Simulation summary

r2SCAN with semicore states gives an O atom (bonded to 2 In and 1 Zn at 2.00 to 2.12 Å) in amorphous multicomponent oxide with In, Ga and Zn cations in a mole ratio of 3:2:1 (pristine, quenched model 7) (remark: such values missed their lab check; a learned potential made the glass; the sign means little, as η is near 1) a C_Q (e²qQ/h) of ¹⁷O of -3.74 MHz.
HSE06 on r2SCAN geometries predicts that an O atom (bonded to 2 In and 1 Ga; 3.91 Å from the defect) at an O vacancy holding two H (charge +2; as one H on metal and a hydroxyl; the missing O was bonded to 1 In, 1 Ga and 2 Zn; nearest metals Zn at 2.0 Å, Zn at 2.0 Å, In at 2.2 Å, Ga at 2.4 Å and Zn at 3.4 Å) in amorphous multicomponent oxide with In, Ga and Zn cations in a mole ratio of 1:1:2 (remark: such values missed their lab check; a learned potential made the glass) has a C_Q (e²qQ/h) of ¹⁷O of 6.06 MHz.
HSE06 on r2SCAN geometries gives an O atom (bonded to 2 Ga and 2 Zn; 2.44 Å from the defect) at an O vacancy holding two H (charge 0; as two H on metals; the missing O was bonded to 2 Ga and 2 Zn; nearest metals Ga at 2.2 Å, Ga at 2.4 Å, Zn at 2.5 Å, Zn at 2.6 Å and Ga at 3.6 Å) in amorphous ternary oxide containing gallium and zinc in a mole ratio of 2 to 1 (remark: such values missed their lab check; a learned potential made the glass) a C_Q (e²qQ/h) of ¹⁷O of -2.76 MHz.
HSE06 on r2SCAN geometries predicts that an O atom (bonded to 3 In and 1 Zn; 3.56 Å from the defect) at interstitial H (charge +1; as a hydroxyl; nearest metals In at 2.6 Å, In at 2.7 Å, In at 2.8 Å, Zn at 3.0 Å and In at 3.1 Å) in amorphous ternary oxide containing indium and zinc in a mole ratio of 1 to 1 (remark: such values missed their lab check; a learned potential made the glass) has a C_Q (e²qQ/h) of ¹⁷O of -2.07 MHz.
r2SCAN with semicore states predicts that an O atom (bonded to 1 Ga and 2 Zn at 1.82 to 2.04 Å) in amorphous ternary oxide containing gallium and zinc in a mole ratio of 1 to 1 (pristine, quenched model 7) (remark: such values missed their lab check; a learned potential made the glass) has a C_Q (e²qQ/h) of ¹⁷O of 5.26 MHz.
HSE06 on r2SCAN geometries predicts that an O atom (neighbours Ga at 1.87 Å (which has 4 O), Ga at 1.90 Å (5 O), Ga at 2.15 Å (3 O); 3.08 Å from the defect) at an O vacancy holding one H (charge -1; as H on metal; the missing O was bonded to 3 Ga; nearest metals Ga at 1.8 Å, Ga at 1.8 Å, Ga at 2.0 Å, Ga at 3.3 Å and Ga at 3.6 Å) in amorphous ternary oxide containing indium and gallium in a mole ratio of 1 to 5 (remark: such values missed their lab check; a learned potential made the glass; metals trap two of the electrons, and in HSE06 such forms are almost never as stable as charge +1) has a C_Q (e²qQ/h) of ¹⁷O of 6.34 MHz and an asymmetry ηQ of the quadrupole coupling tensor of 0.18.
HSE06 on r2SCAN geometries gives an O atom (bonded to 2 In and 2 Zn; 3.54 Å from the defect) at an O vacancy (charge +2; the missing O was bonded to 4 Zn; nearest metals Zn at 2.1 Å, Zn at 2.4 Å, Zn at 2.5 Å, Zn at 3.1 Å and Zn at 3.2 Å) in amorphous ternary oxide containing indium and zinc in a mole ratio of 1 to 5 (remark: such values missed their lab check; a learned potential made the glass; includes a lasting rearrangement of the glass; the sign means little, as η is near 1) a C_Q (e²qQ/h) of ¹⁷O of -1.98 MHz.
HSE06 on r2SCAN geometries gives an O atom (bonded to 2 In and 2 Zn; 3.43 Å from the defect) at interstitial H (charge -1; as a hydroxyl; nearest metals Zn at 2.5 Å, Zn at 2.8 Å, In at 2.8 Å, In at 2.8 Å and Zn at 2.8 Å) in amorphous multicomponent oxide with In, Ga and Zn cations in a mole ratio of 5:1:3 (remark: such values missed their lab check; a learned potential made the glass; it may ionize in a larger cell; metals trap two of the electrons, and in HSE06 such forms are almost never as stable as charge +1; includes a lasting rearrangement of the glass; the sign means little, as η is near 1) a C_Q (e²qQ/h) of ¹⁷O of 2.50 MHz.
r2SCAN meta-GGA predicts that an O atom (bonded to 1 Ga and 2 Zn; 3.60 Å from the defect) at an O vacancy holding one H (charge +1; as H on metal; the missing O was bonded to 1 Ga and 3 Zn; nearest metals Ga at 1.9 Å, Zn at 2.0 Å, Zn at 2.5 Å, Zn at 2.6 Å and Zn at 3.5 Å) in amorphous ternary oxide containing gallium and zinc in a mole ratio of 1 to 2 (remark: such values missed their lab check; a learned potential made the glass) has a C_Q (e²qQ/h) of ¹⁷O of 4.55 MHz and an asymmetry ηQ of the quadrupole coupling tensor of 0.86.
r2SCAN meta-GGA gives an O atom (bonded to 1 In, 1 Ga and 1 Zn; 2.32 Å from the defect) at an O vacancy with one H 2.1 Å away (charge -1; as H on metal; the missing O was bonded to 2 Ga and 1 Zn; the metals nearest to the vacant site are Ga at 1.4 Å, Ga at 1.4 Å, Zn at 1.9 Å, Ga at 3.8 Å and In at 3.8 Å) in a-InGaZnO4 (low density, 5.24 g/cc) (remark: such values missed their lab check; a learned potential made the glass; metals trap two of the electrons, and in HSE06 such forms are almost never as stable as charge +1) a C_Q (e²qQ/h) of ¹⁷O of -7.09 MHz and an asymmetry ηQ of the quadrupole coupling tensor of 0.68.
r2SCAN meta-GGA predicts that an O atom (bonded to 2 Ga and 1 Zn; 2.97 Å from the defect) at interstitial H (charge -1; as H on metal; nearest metals Ga at 1.6 Å, Ga at 2.1 Å, Ga at 2.5 Å, Ga at 3.0 Å and Ga at 3.7 Å) in amorphous ternary oxide containing gallium and zinc in a mole ratio of 5 to 1 (remark: such values missed their lab check; a learned potential made the glass; usually not the lowest form at this charge; includes a lasting rearrangement of the glass) has a C_Q (e²qQ/h) of ¹⁷O of 4.92 MHz and an asymmetry ηQ of the quadrupole coupling tensor of 0.50.
HSE06 on r2SCAN geometries predicts that an O atom (bonded to 2 In, 1 Ga and 1 Zn; 2.85 Å from the defect) at an O vacancy (charge +2; the missing O was bonded to 2 In and 2 Zn; nearest metals In at 2.4 Å, In at 2.4 Å, Zn at 2.6 Å, Zn at 3.4 Å and Zn at 3.5 Å) in amorphous multicomponent oxide with In, Ga and Zn cations in a mole ratio of 2:1:3 (remark: such values missed their lab check; a learned potential made the glass) has a C_Q (e²qQ/h) of ¹⁷O of 2.01 MHz.
LAK on r2SCAN geometries predicts that an O atom (bonded to 3 Ga; 2.88 Å from the defect) at interstitial H (charge -1; as H on metal; nearest metals Ga at 1.5 Å, Ga at 2.6 Å, Ga at 3.4 Å, Ga at 3.4 Å and Ga at 3.5 Å) in glassy Ga2O3 (remark: such values missed their lab check; a learned potential made the glass; usually not the lowest form at this charge) has a C_Q (e²qQ/h) of ¹⁷O of 3.78 MHz.
LAK on r2SCAN geometries gives an O atom (neighbours Zn at 1.89 Å (which has 4 O), Zn at 1.92 Å (4 O), Zn at 2.04 Å (3 O), Zn at 2.10 Å (4 O); 2.46 Å from the defect) at an O vacancy holding one H (charge -1; as H on metal; the missing O was bonded to 4 Zn; nearest metals Zn at 1.6 Å, Zn at 1.6 Å, Zn at 1.8 Å, Zn at 2.1 Å and Zn at 3.3 Å) in amorphous ternary oxide containing indium and zinc in a mole ratio of 1 to 2 (remark: such values missed their lab check; a learned potential made the glass; it may ionize in a larger cell; metals trap two of the electrons, and in HSE06 such forms are almost never as stable as charge +1) a C_Q (e²qQ/h) of ¹⁷O of -2.21 MHz and an asymmetry ηQ of the quadrupole coupling tensor of 0.32.
LAK on r2SCAN geometries gives an O atom (bonded to 3 In and 1 Zn; 3.34 Å from the defect) at interstitial H (charge -1; as a hydroxyl; nearest metals Zn at 2.4 Å, In at 2.5 Å, Zn at 2.6 Å, In at 2.8 Å and In at 3.1 Å) in amorphous ternary oxide containing indium and zinc in a mole ratio of 2 to 1 (remark: such values missed their lab check; a learned potential made the glass; metals trap two of the electrons, and in HSE06 such forms are almost never as stable as charge +1; includes a lasting rearrangement of the glass) a C_Q (e²qQ/h) of ¹⁷O of -1.99 MHz.
LAK on r2SCAN geometries gives an O atom (bonded to 1 Ga and 2 Zn; to 1 Ga and 3 Zn without the defect; 2.70 Å from the defect) at an O vacancy holding two H (charge 0; as two H on metals; the missing O was bonded to 2 Ga and 1 Zn; nearest metals Ga at 1.8 Å, Zn at 2.0 Å, Ga at 2.8 Å, Zn at 3.2 Å and Zn at 3.3 Å) in amorphous ternary oxide containing gallium and zinc in a mole ratio of 1 to 5 (remark: such values missed their lab check; a learned potential made the glass; includes a lasting rearrangement of the glass) a C_Q (e²qQ/h) of ¹⁷O of 4.00 MHz.
r2SCAN meta-GGA gives an O atom (bonded to 2 In and 1 Ga; 2.40 Å from the defect) at an O vacancy (charge +2; the missing O was bonded to 2 Ga; nearest metals Ga at 1.9 Å, Ga at 2.7 Å, Ga at 2.8 Å, In at 2.8 Å and Ga at 3.1 Å) in amorphous ternary oxide containing indium and gallium in a mole ratio of 1 to 2 (remark: such values missed their lab check; a learned potential made the glass) a C_Q (e²qQ/h) of ¹⁷O of 5.16 MHz and an asymmetry ηQ of the quadrupole coupling tensor of 0.42.
r2SCAN with semicore states gives an O atom (bonded to 3 In and 1 Ga at 1.82 to 2.46 Å) in amorphous multicomponent oxide with In, Ga and Zn cations in a mole ratio of 10:1:1 (pristine, quenched model 6) (remark: such values missed their lab check; a learned potential made the glass; the sign means little, as η is near 1) a C_Q (e²qQ/h) of ¹⁷O of -2.87 MHz.
r2SCAN with semicore states gives an O atom (bonded to 1 In and 2 Ga at 1.97 to 2.07 Å) in amorphous multicomponent oxide with In, Ga and Zn cations in a mole ratio of 1:4:1 (pristine, quenched model 5) (remark: such values missed their lab check; a learned potential made the glass) a C_Q (e²qQ/h) of ¹⁷O of 3.23 MHz.
r2SCAN with semicore states gives an O atom (bonded to 3 In at 2.05 to 2.15 Å) (the higher in coupling of 2 such) in amorphous In2O3 (defect-free, quenched sample 7) (remark: such values missed their lab check; a learned potential made the glass) a C_Q (e²qQ/h) of ¹⁷O of 5.44 MHz.
HSE06 on r2SCAN geometries predicts that an O atom (bonded to 1 In and 2 Ga; to 2 In and 2 Ga without the defect; 3.28 Å from the defect) at an O vacancy holding one H (charge +1; as H on metal; the missing O was bonded to 1 In, 1 Ga and 2 Zn; nearest metals Zn at 1.9 Å, Zn at 2.0 Å, Ga at 2.1 Å, In at 2.4 Å and In at 3.3 Å) in amorphous multicomponent oxide with In, Ga and Zn cations in a mole ratio of 2:3:1 (remark: such values missed their lab check; a learned potential made the glass) has a C_Q (e²qQ/h) of ¹⁷O of -3.03 MHz.
r2SCAN with semicore states predicts that an O atom (bonded to 2 Ga and 1 Zn at 1.85 to 2.02 Å) (the lower in coupling of 2 such) in amorphous In-Ga-Zn oxide (In:Ga:Zn = 1:3:6) (defect-free, quenched sample 5) (remark: such values missed their lab check; a learned potential made the glass; the sign means little, as η is near 1) has a C_Q (e²qQ/h) of ¹⁷O of 3.22 MHz.
HSE06 on r2SCAN geometries predicts that an O atom (bonded to 1 In and 2 Ga; 2.89 Å from the defect) at an O vacancy holding two H (charge 0; as two H on metals; the missing O was bonded to 1 In and 2 Ga; nearest metals Ga at 1.9 Å, Ga at 2.0 Å, In at 2.5 Å, In at 3.1 Å and In at 3.3 Å) in amorphous In-Ga oxide (In:Ga = 2:1) (remark: such values missed their lab check; a learned potential made the glass) has a C_Q (e²qQ/h) of ¹⁷O of 5.37 MHz.
LAK on r2SCAN geometries gives an O atom (bonded to 1 In and 2 Ga at 1.84 to 2.12 Å) in amorphous ternary oxide containing indium and gallium in a mole ratio of 3 to 1 (pristine, quenched model 5) (remark: such values missed their lab check; a learned potential made the glass) a C_Q (e²qQ/h) of ¹⁷O of 5.02 MHz.
LAK on r2SCAN geometries gives an O atom (bonded to 1 In, 1 Ga and 1 Zn; to 1 In and 2 Ga without the defect; 3.28 Å from the defect) at interstitial H (charge -1; as a hydroxyl; nearest metals Ga at 2.4 Å, Ga at 2.5 Å, In at 3.1 Å, Ga at 3.3 Å and Ga at 3.3 Å) in amorphous multicomponent oxide with In, Ga and Zn cations in a mole ratio of 1:2:1 (remark: such values missed their lab check; a learned potential made the glass; metals trap two of the electrons, and in HSE06 such forms are almost never as stable as charge +1; includes a lasting rearrangement of the glass) a C_Q (e²qQ/h) of ¹⁷O of 3.96 MHz.
r2SCAN meta-GGA predicts that an O atom (bonded to 2 In and 2 Zn; 3.71 Å from the defect) at interstitial H (charge -1; as a hydroxyl; nearest metals Zn at 2.5 Å, Zn at 2.6 Å, Zn at 2.7 Å, Zn at 2.7 Å and In at 2.9 Å) in amorphous ternary oxide containing indium and zinc in a mole ratio of 1 to 3 (remark: such values missed their lab check; a learned potential made the glass; it may ionize in a larger cell; metals trap two of the electrons, and in HSE06 such forms are almost never as stable as charge +1; includes a lasting rearrangement of the glass) has a C_Q (e²qQ/h) of ¹⁷O of -2.45 MHz and an asymmetry ηQ of the quadrupole coupling tensor of 0.76.
r2SCAN with semicore states predicts that an O atom (bonded to 2 In and 1 Zn at 1.92 to 2.21 Å) in amorphous multicomponent oxide with In, Ga and Zn cations in a mole ratio of 2:1:2 (pristine, quenched model 5) (remark: such values missed their lab check; a learned potential made the glass) has a C_Q (e²qQ/h) of ¹⁷O of 2.29 MHz.
LAK on r2SCAN geometries gives an O atom (bonded to 3 In; 2.92 Å from the defect) at an O vacancy (charge +2; the missing O was bonded to 3 In and 1 Ga; nearest metals In at 2.4 Å, In at 2.5 Å, Ga at 2.6 Å, In at 2.8 Å and Zn at 3.4 Å) in amorphous multicomponent oxide with In, Ga and Zn cations in a mole ratio of 5:1:6 (remark: such values missed their lab check; a learned potential made the glass) a C_Q (e²qQ/h) of ¹⁷O of 5.59 MHz.
HSE06 on r2SCAN geometries predicts that an O atom (of a hydroxyl; neighbours Ga at 1.99 Å (which has 5 O), In at 2.29 Å (6 O); H at 0.971 Å; 0.97 Å from the defect) at interstitial H (charge -1; as a hydroxyl; nearest metals Ga at 2.4 Å, In at 2.5 Å, In at 2.6 Å, Ga at 3.1 Å and In at 3.2 Å) in amorphous In-Ga oxide (In:Ga = 1:1) (remark: such values missed their lab check; a learned potential made the glass; metals trap two of the electrons, and in HSE06 such forms are almost never as stable as charge +1; includes a lasting rearrangement of the glass) has a C_Q (e²qQ/h) of ¹⁷O of -5.64 MHz and an asymmetry ηQ of the quadrupole coupling tensor of 0.47.
LAK on r2SCAN geometries gives an O atom (bonded to 3 In; to 4 In without the defect; 2.07 Å from the defect) at interstitial H (charge -1; as a hydroxyl; nearest metals In at 2.5 Å, In at 2.5 Å, In at 2.6 Å, In at 2.9 Å and In at 2.9 Å) in amorphous In-Zn oxide (In:Zn = 5:1) (remark: such values missed their lab check; a learned potential made the glass; the structure isn't a minimum in HSE06; it may ionize in a larger cell; metals trap two of the electrons, and in HSE06 such forms are almost never as stable as charge +1; includes a lasting rearrangement of the glass) a C_Q (e²qQ/h) of ¹⁷O of 5.25 MHz.